- NbCrP (Pnma), substitutional zirconium on the niobium site (ZrNb), 12.5% Zr: DFT (PBE) (remark: doubtful: the cells may differ in a second way, such as a distortion that only some of them made, so their differences needn't come from the stated change) D(E) averaged from about 0.4 eV below to about 0.4 eV above EF 0.829 states/eV per atom, degree of spin polarisation around EF 19.09 %, M_tot per cell 9.395 Bohr magnetons, maximum local spin moment 1.306 Bohr magnetons
- Cd₂SSe (R3̄m), neutral sulfur vacancy (VS), 28-atom cell: DFT (PBEsol) D(E) averaged from about 0.4 eV below to about 0.4 eV above EF 0.128 states/eV per atom
- Sr2TiFeO6 (Fm-3m), Ca substituting for Sr, 1 in 8: rVV10+U D(E) averaged from about 0.4 eV below to about 0.4 eV above EF 0.238 states/eV per atom, degree of spin polarisation around EF 56.11 %, M_tot per cell 15.93 Bohr magnetons, maximum local spin moment 3.743 Bohr magnetons
- PtCuAl₃ (P3m1), substitutional palladium on the platinum site (PdPt), under +2% of biaxial strain in the (0001) plane, 1 in 9: DFT (r2SCAN) (remark: doubtful) D(E) averaged from about 0.4 eV below to about 0.4 eV above EF 0.211 states/eV per atom
- GaAlNP (R3m), Ge substituting for Al, 1 in 7: DFT (PBE) D(E) averaged from about 0.4 eV below to about 0.4 eV above EF 0.117 states/eV per atom
- TiMoN₂ (P6̄): RPBE (remark: doubtful) D(E) averaged from about 0.4 eV below to about 0.4 eV above EF 0.227 states/eV per atom
- Li9Al4 (P-1), Fe substituting for Al (site 2 of 2), 1 in 8: DFT (PBE) D(E) averaged from about 0.4 eV below to about 0.4 eV above EF 0.395 states/eV per atom, degree of spin polarisation around EF -17.61 %, M_tot per cell 2.555 Bohr magnetons, maximum local spin moment 2.660 Bohr magnetons
- Si₅C (P3m1), substitutional boron on the carbon site (BC), 1 in 4: DFT (PBE) D(E) averaged from about 0.4 eV below to about 0.4 eV above EF 0.115 states/eV per atom
- fcc elemental rhodium, substitutional iron dopant (FeRh), 12.5% Fe: DFT (r2SCAN) D(E) averaged from about 0.4 eV below to about 0.4 eV above EF 1.083 states/eV per atom, degree of spin polarisation around EF 3.36 %, M_tot per cell 4.659 Bohr magnetons, maximum local spin moment 3.474 Bohr magnetons
- Bi2O2Te (I4/mmm): SCAN D(E) averaged from about 0.4 eV below to about 0.4 eV above EF 0.047 states/eV per atom
- W3AlC2 (P63/mmc), Cr substituting for W (3-fold site), 16.7% Cr: WC D(E) averaged from about 0.4 eV below to about 0.4 eV above EF 0.670 states/eV per atom
- HfZrMo4 (F-43m), Cr substituting for Mo, 25% Cr: DFT-LDA D(E) averaged from about 0.4 eV below to about 0.4 eV above EF 0.665 states/eV per atom
- Si4GeC (Pm), Sb substituting for Si (site 7 of 8), 1 in 24: DFT (PBEsol) D(E) averaged from about 0.4 eV below to about 0.4 eV above EF 0.216 states/eV per atom
- zirconium(IV) telluride (P3̄m1), neutral hydrogen interstitial (Hᵢ), 27-atom cell: DFT-LDA D(E) averaged from about 0.4 eV below to about 0.4 eV above EF 0.359 states/eV per atom
- PtNi₃Si₄ (Pmc2₁), substitutional tin on the silicon site (SnSi) (site 2 of 4), 12.5% Sn: DFT (PBE) D(E) averaged from about 0.4 eV below to about 0.4 eV above EF 0.292 states/eV per atom
- NbW2MoSe8 (Pmm2), Te substituting for Se (next to 2 Mo and 1 W), 1 in 16: GFN1-xTB (tight binding) D(E) averaged from about 0.4 eV below to about 0.4 eV above EF 0.312 states/eV per atom
- 1T-PtSe2 (P-3m1), P substituting for Se, 1 in 18: GFN1-xTB (tight binding) D(E) averaged from about 0.4 eV below to about 0.4 eV above EF 0.343 states/eV per atom
- MoPt₂Si₃ (Pmc2₁): DFT (PBE) D(E) averaged from about 0.4 eV below to about 0.4 eV above EF 0.212 states/eV per atom
- HfTiC (R3m), substitutional phosphorus on the carbon site (PC), under +0.5% of biaxial strain in the (0001) plane, 8.33% P: DFT (PBE) D(E) averaged from about 0.4 eV below to about 0.4 eV above EF 0.612 states/eV per atom
- In3P2As (I4/mmm): LAK D(E) averaged from about 0.4 eV below to about 0.4 eV above EF 0.432 states/eV per atom
- Ta₂NbN₃ (P6̄), substitutional zirconium on the tantalum site (ZrTa) (3-fold site), 25% Zr: DFT (PBEsol) D(E) averaged from about 0.4 eV below to about 0.4 eV above EF 0.134 states/eV per atom
- MoNbS2Se2 (P-6m2), neutral Mo vacancy, 24-atom cell: vdW-DF-C09 D(E) averaged from about 0.4 eV below to about 0.4 eV above EF 0.783 states/eV per atom
- Sn₃Si₄Ge (R3): DFT-LDA D(E) averaged from about 0.4 eV below to about 0.4 eV above EF 0.259 states/eV per atom
- TiNbCN (P4/mmm): DFT (PBEsol) D(E) averaged from about 0.4 eV below to about 0.4 eV above EF 0.384 states/eV per atom
- Ag6InSn (Pmm2): DFT (PBE) D(E) averaged from about 0.4 eV below to about 0.4 eV above EF 0.310 states/eV per atom
- SrPdCdGa₂ (Cmme), substitutional gold on the cadmium site (AuCd), 1 in 6: DFT (PBEsol) D(E) averaged from about 0.4 eV below to about 0.4 eV above EF 0.514 states/eV per atom
- LiCoSc₂ (Fm3̄m): DFT (r2SCAN) D(E) averaged from about 0.4 eV below to about 0.4 eV above EF 0.633 states/eV per atom
- γ-pentaniobium trisilicide, neutral niobium vacancy (VNb) (8-fold site), 32-atom cell: DFT (PBE) D(E) averaged from about 0.4 eV below to about 0.4 eV above EF 0.753 states/eV per atom
- Pt₃Si₂ (Cmcm): DFT (PBE) D(E) averaged from about 0.4 eV below to about 0.4 eV above EF 0.339 states/eV per atom
- Ti₃TeS₂Se₃, nanosheet: DFT (PBE) D(E) averaged from about 0.4 eV below to about 0.4 eV above EF 0.312 states/eV per atom
- TaWS₂Se₂ (P3m1), substitutional bismuth on the tantalum site (BiTa) (next to 3 S and 3 Se), 1 in 6: r2SCAN+rVV10 D(E) averaged from about 0.4 eV below to about 0.4 eV above EF 0.290 states/eV per atom
- CSi₃ (R3m), substitutional arsenic on the silicon site (AsSi) (next to 3 C), 1 in 21: DFT (PBE) (remark: doubtful) D(E) averaged from about 0.4 eV below to about 0.4 eV above EF 0.144 states/eV per atom